formula, space group, case, method, remark, volume [Å³ per atom]
BaCuAs, "P6₃/mmc, No. 194", -, vdW-DF3-opt1, -, 24.5
MgHg₄Se₂Te₃, "R3m, No. 160", -, DFT-PBEsol, -, 32.0
VCu3, Pm-3m, -, DFT-PBEsol, -, 12.3
Sr₄GeTeI₂, "P2/m, No. 10", -, rev-vdW-DF2, -, 38.5
K₂CaCl₄, "C2/m, No. 12", -1% (010) biaxial strain, DFT-r2SCAN, -, 28.4
Mn₃MoRu₂, "P4/mmm, No. 123", -, DFT-r2SCAN, doubtful, 13.8
Pd₃Mg, "R3̄m, No. 166", -, r2SCAN+SOC, -, 15.2
LuTl₂InCl₆, "R3, No. 146", -, PET-OMat-S (machine-learned potential), -, 34.6
Cd₂ZnSSe₂, "P3m1, No. 156", -, DFT-r2SCAN, -, 25.6
LuAgO2, P63/mmc, -, SevenNet-l3i5 (machine-learned potential), -, 15.8
InNi₂Ga, "P4/mmm, No. 123", -, r2SCAN+rVV10, -, 13.4
MgCdZn₂S₄, "R3m, No. 160", -1.2% [112̄0] uniaxial strain, SevenNet-l3i5 (machine-learned potential), -, 22.3